Simulation summary

| Crystal | Functional | Remark | Result |
|---|---|---|---|
| single Ti atom adsorbed at an A-type, square-microfaceted step of Ru(0001) | transition-state theory on r²SCAN+rVV10 with PBEsol's prefactor | this method missed its lab check on barriers; the slab's magnetism may be an artefact; the prefactor is assumed, and may be tenfold off | frequency per pathway of exchange descent at the step edge at 25 °C 1e+07 s⁻¹; frequency per pathway of exchange descent at the step edge at 100 °C 1.4e+08 s⁻¹; frequency per pathway of exchange descent at the step edge at 250 °C 2.6e+09 s⁻¹; frequency per pathway of exchange descent at the step edge at 400 °C 1.4e+10 s⁻¹ |
| Ir/Ir(111), single adatom at an A-type step with alternating Ir and Mn edge atoms | transition-state theory on r²SCAN+rVV10 with PBEsol's prefactor | this method missed its lab check on barriers; the adatom is metastable, as it's lower once it enters or rearranges the surface; the added element's arrangement is assumed; the prefactor is assumed, and may be tenfold off | frequency per pathway of exchange descent at the step edge at 25 °C 3.9e+10 s⁻¹; frequency per pathway of exchange descent at the step edge at 100 °C 9.2e+10 s⁻¹ |
| a single Cu adatom at a close-packed step, with Mg in every second site of its edge, of Cu(100) | transition-state theory on RPBE with r²SCAN+rVV10's prefactor | the same calculation in r2SCAN+rVV10 missed its lab check on barriers; the adatom is metastable, as it's lower once it enters or rearranges the surface; the added element's arrangement is assumed; the prefactor is assumed, and may be tenfold off | frequency per pathway of exchange descent at the step edge at 25 °C 8.9e+07 s⁻¹; frequency per pathway of exchange descent at the step edge at 100 °C 7.5e+08 s⁻¹; frequency per pathway of exchange descent at the step edge at 250 °C 8.5e+09 s⁻¹; frequency per pathway of exchange descent at the step edge at 400 °C 3.3e+10 s⁻¹ |
| single Mo adatom at a close-packed step on Mo(110) with 50% Zn in the edge row, at every other site | transition-state theory on r²SCAN+rVV10 | this method missed its lab check on barriers; the adatom is metastable, as it's lower once it enters or rearranges the surface; the slab's magnetism may be an artefact; the added element's arrangement is assumed; the prefactor is assumed, and may be tenfold off | frequency per pathway of exchange descent at the step edge at 25 °C 2700 s⁻¹; frequency per pathway of exchange descent at the step edge at 100 °C 160000 s⁻¹; frequency per pathway of exchange descent at the step edge at 250 °C 1.7e+07 s⁻¹; frequency per pathway of exchange descent at the step edge at 400 °C 2.3e+08 s⁻¹ |